We ran r2SCAN on the (100) surface of Sr3BiS4 (I4/mmm) (6.0 Å film) and found that its near-Fermi-level density of states (DOS, window half-width ≈ 0.2 eV) is 0.346 states/eV per atom.
When the (0 0 1) surface of ordered Ge$_{0.2}$Si$_{0.8}$ (I4$_{1}$/amd) (13.7 Å slab, dangling bonds saturated with H) is calculated with r2SCAN, the electron affinity is 3.87 eV.
We ran PBEsol on Zn substituting for Ni in NiAu3 (C2/m) (1 in 8) and found that its substitution energy is -0.83 eV.
When the (0 1 0) surface of BiAs$_{3}$Se$_{6}$ (P2$_{1}$/m) (7.7 Å slab) is calculated with HSE06, the electron affinity is 4.49 eV.
We ran r2SCAN+D3(BJ) on ZrTa$_{2}$ (P6$_{3}$/mmc) and found that its calculated band-gap energy is 0.00 eV.
We ran r2SCAN+rVV10 on a freestanding sheet of ordered SnS$_{0.5}$Se$_{0.5}$ (Pmc2$_{1}$) (layer count 1) and found that its E$_{f}$ is -0.37 eV/atom.
When an As atom occupying a Se lattice site (As$_\text{Se}$) (site 2 of 3) in ordered VSnS$_{2.5}$Se$_{1.5}$ (Pm) (site fraction 1/6) is calculated with r2SCAN+D3(BJ) (remark: doubtful: the cells may differ in a second way, such as a distortion that only some of them made, so their differences needn't come from the stated change), the near-Fermi-level density of states (DOS, window half-width ≈ 0.4 eV) is 0.335 states/eV per atom and the spin polarization near the Fermi level is 61.36 %.
When the (1 0 0) surface of Pb$_{3}$Sn$_{2}$Se$_{2}$Te$_{3}$ (C2/m) (12.8 Å slab) is calculated with r2SCAN, the average nearest-neighbor distance ⟨d$_{NN}$⟩ is 2.944 angstrom, the slab thickness d between the centres of the outermost atoms is 12.23 angstrom and the shortest interatomic distance is 2.827 angstrom.
When the (11-20) surface of PdZnF$_{6}$ (R-3) (10.0 Å slab) is calculated with WC, the electron affinity is 7.69 eV.
When a Ge atom occupying a C lattice site (Ge$_\text{C}$) in KNiAu$_{3}$C$_{6}$N$_{6}$ (P312) (site fraction 1/12) is calculated with LDA, the cell spin magnetic moment is 4 μ_B and the maximum local spin moment is 1.545 μ_B.
When a neutral Zn-on-S antisite defect (Zn$_\text{S}$) (next to 3 Cr and 1 Zn) in Cr$_{4}$ZnGaS$_{8}$ (I-4m2) (28-atom supercell) is calculated with HSEsol, the cell spin magnetic moment is 26.63 μ_B and the maximum local spin moment is 3.397 μ_B.
When a Fe atom occupying an Au lattice site (Fe$_\text{Au}$) in NbAu$_{2}$ (P6/mmm) (site fraction 1/18) is calculated with PBEsol, the substitution energy is 0.68 eV.
When a neutral Ta-site vacancy (v$_\text{Ta}$) (site 1 of 3) in Ta$_{4}$Nb$_{3}$VC$_{8}$ (P2/m) (32-atom supercell) is calculated with PBEsol, the near-Fermi-level density of states (DOS, window half-width ≈ 0.4 eV) is 0.364 states/eV per atom.
We ran r2SCAN on a Fe atom occupying a Cu lattice site (Fe$_\text{Cu}$) (4-fold site) in La$_{2}$PdCu$_{3}$Al$_{4}$ (C222) (site fraction 1/9) and found that its near-Fermi-level density of states (DOS, window half-width ≈ 0.4 eV) is 0.633 states/eV per atom, its spin polarization near the Fermi level is -3.98 %, its cell spin magnetic moment is 1.313 μ_B and its maximum local spin moment is 2.308 μ_B.
We ran HSE06 on a Pt atom occupying a Ni lattice site (Pt$_\text{Ni}$) (6-fold site) in Ni$_{2}$AuSe$_{3}$ (P-3m1) (site fraction 1/12) and found that its substitution energy is -0.31 eV.
When the (100) surface of VW8 (I4/mmm) (18.8 Å film) is calculated with HISS, the work function Φ is 4.10 eV.
When Ca$_{2}$V$_{2}$O$_{7}$ (C2/m) is calculated with LDA (remark: doubtful), the hole conductivity effective mass (directional harmonic mean) is 3.324 m0.
We ran PBEsol+DMFT on ordered Hf$_{2}$TiSi$_{1.5}$Ge$_{0.5}$ (Amm2) and found that its largest long-lived d-shell local moment in the paramagnetic state is 0.338 μ_B, its max. d-shell μ$_{inst}$ is 1.644 μ_B and its mass enhancement factor is 1.169.
When the (0 1 0) surface of HgZn$_{2}$Se$_{3}$ (Cc) (12.3 Å slab) is calculated with r2SCAN, the γ$_{surf}$ is 0.30 J m-2.
We ran PBEsol on CdHgGeSe$_{4}$ (I-4) and found that its mean atomic volume is 26.0 Å3/atom.
We ran LDA on Al substituting for Ge in MgYGe (I4/mmm) (1 in 10) (remark: doubtful: it includes the strain energy of another functional's geometry) and found that its substitution energy is 1.43 eV.
We ran rVV10 on the (1 1 0) surface of FeW$_{3}$ (Fm-3m) (6.5 Å slab) and found that its total magnetic moment per atom is 0.34 Bohr magnetons per atom.
When Mg substituting for In in Ti4InSnC2 (P-6m2) (1 in 4) is calculated with HSE06 (remark: doubtful: it includes the strain energy of another functional's geometry), the substitution energy is 0.64 eV.
When the (11-20) surface of LaCrAs$_{2}$ (R-3m) (8.0 Å slab) is calculated with PBEsol, the near-Fermi-level density of states (DOS, window half-width ≈ 0.2 eV) is 0.489 states/eV per atom, the spin polarization near the Fermi level is 22.53 % and the maximum local spin moment is 2.885 μ_B.